Simulation summary

Mg3Cd2ZnTe6 (P-4m2), Sb substituting for Te (site 2 of 3), 1 in 24
functional: LDA
remark: doubtful
net magnetic moment of the simulation cell (spin only): 0.989 Bohr magnetons
largest single-site spin moment (m_max): 0.434 Bohr magnetons

GaVO4 (C2/m), (001) surface, 6.2 Å film
functional: r2SCAN
EA: 4.61 eV

Ni2Ge3O8 (C2/m), (110) face, film 14.6 angstroms in thickness
functional: HSE03
largest single-site spin moment (m_max): 1.741 Bohr magnetons

Fe2Rh8PtAuGa4 (I4/mmm)
functional: PBEsol
total magnetic moment per atom: 0.49 Bohr magnetons per atom

ordered HfSe1.25S0.75 (Pm)
functional: RS-DDH
calculated bandgap: 1.08 eV

Co4Pt4Ni (I4/mmm)
functional: PET-OMat-S (machine-learned potential)
shear modulus (VRH average): 85.68 GPa
Young's modulus E in the Hill approximation: 221.2 GPa
elastic constant C11: 308.1 GPa
elastic constant C12: 92.46 GPa
elastic constant C13: 138.1 GPa
elastic constant C33: 237.3 GPa

Pt3Cu4Al (R3m)
functional: EAM (force field)
softest optical mode frequency at q = 0 (negative if unstable): 32.73 cm-1

VW (Pm-3m), Zr on the vanadium site, 1 out of 16
functional: AM05
remark: doubtful: it includes the strain energy of another functional's geometry
energy of substitution: 1.46 eV